Computed values

Within r²SCAN, vacancy-assisted Sb migration in cubic nickel disilicide (space group Fm-3m, cubic) (replacing silicon, with a silicon-site vacancy as its partner) is found to have a QTAIM charge of Sb in the ground-state configuration of 0.34 e, a μ(Sb) in the lowest-energy state of 0 μB, a ΔV_rel (ground state) of 3.0 Å^3, a minimum Sb-Ni distance in the ground state of 2.41 Å and a minimum Sb-Si distance in the ground state of 2.81 Å.
A Sb atom (in a molecule with no bond to the surface; bonded to 3 O) of intact adsorbed Sb(OEt)3 on α-cristobalite SiO2(101) with 4.9 single silanols per nm² (coverage 0.61 per nm²) was studied in r²SCAN on r²SCAN+rVV10 geometries (remark: less sure, as electrons probably drifted into a level that the hole pulls down), where its Bader charge on core-ionised Sb, counting the hole's positive charge equals 2.28 e and its ΔN_Bader of the adsorbate (core-hole state minus ground state, overestimates charge transfer) equals 0.11.
Vacancy-assisted Sb migration in trigonal Ni2Al3 (space group P-3m1, trigonal) (replacing aluminum, with an aluminum-site vacancy as its partner) was studied in r²SCAN (remark: in the lowest pair an atom of Ni has filled the Al vacancy and left its own site empty), where its QTAIM charge of Sb in the ground-state configuration equals -0.32 e, its μ(Sb) in the lowest-energy state equals 0 μB, its ΔV_rel (ground state) equals -2.3 Å^3, its minimum Sb-Ni distance in the ground state equals 2.54 Å and its minimum Sb-Al distance in the ground state equals 2.84 Å.
Within r²SCAN, Sb migration by the interstitial mechanism in HfN (space group Fm-3m) is found to have a QTAIM charge of Sb in the ground-state configuration of -1.44 e, a μ(Sb) in the lowest-energy state of 0 μB, a ΔV_rel (ground state) of 38.7 Å^3, a minimum Sb-Hf distance in the ground state of 2.54 Å and a minimum Sb-N distance in the ground state of 3.15 Å.
Within r²SCAN, Sb replacing C in cubic hafnium(IV) carbide (space group Fm-3m, cubic) is found to have a partial charge on antimony from Bader analysis of -1.05 e, a Sb site moment, m(Sb) of 0 μB, a relaxation volume ΔV_rel of 21.5 Å^3, a minimum Sb-Hf distance of 2.57 Å and a minimum Sb-C distance of 3.32 Å.
Vacancy-assisted Sb migration in hexagonal zirconium boride (space group P6/mmm, hexagonal) (replacing zirconium, with a zirconium-site vacancy as its partner) was studied in r²SCAN, where its QTAIM charge of Sb in the ground-state configuration equals 0.78 e, its μ(Sb) in the lowest-energy state equals 0 μB, its ΔV_rel (ground state) equals 0.4 Å^3, its minimum Sb-B distance in the ground state equals 2.39 Å and its minimum Sb-Zr distance in the ground state equals 2.94 Å.